* WMo3N4 in P-6m2, O substituting for N (next to 3 Mo and 3 W), 6.25% O: DFT-PBEsol density of states within about 0.4 eV of the Fermi level 0.425 states/eV per atom
* As2CoNi in Pnnm: DFT-PBE density of states within about 0.2 eV of the Fermi level 0.704 states/eV per atom
* LaSn2 in Cmmm, (1 0 0) facet, 4.5 Å film: revPBE density of states within about 0.2 eV of the Fermi level 0.822 states/eV per atom
* ordered Sc0.75Al0.25N in C2/m, (0 1 0) facet, 7.7 Å film: DFT-PBEsol mean distance to the nearest neighbour 2.034 Å, distance between the film's outermost nuclei 6.114 Å, shortest distance between two atoms 1.879 Å
* MoO8TiV2 in P-1: r²SCAN+rVV10 density of states within about 0.4 eV of the Fermi level 0.384 states/eV per atom, spin polarisation near the Fermi level 88.56 %, largest spin moment on one atom 1.151 μB
* ordered Hf0.5Zr0.5O2 in P-4m2: HSE06@PBE calculated widest gap near the Fermi level 6.275 eV, calculated gap between filled and empty levels 6.275 eV
* Al4Eu in I4/mmm, (1 0 0) facet, 4.3 Å film: DFT-PBE largest spin moment on one atom 6.633 μB
* Te-I, (0001) facet, 17.9 Å film: DFT-r2SCAN surface energy 0.47 J/m²
* Sb2SnTe4 in R-3m, 2D sheet, 2 layers: DFT-PBEsol calculated smallest direct gap 0.322 eV
* As2SnZn in R3m, Te_{As} (next to 1 Sn and 3 Zn), 1 in 14: PET-OMat-S (machine-learned potential) substitution energy -0.30 eV
* half-Heusler PdSbSc, (1 1 0) facet, 11.1 Å film: BLYP work function 3.59 eV
* ordered AlP0.25As0.75 in Pmm2, neutral V_{P}, 32-atom cell: DFT-PBE mean outward shift of the defect site's first shell of neighbours -0.199 Å, largest shift of a host atom 0.287 Å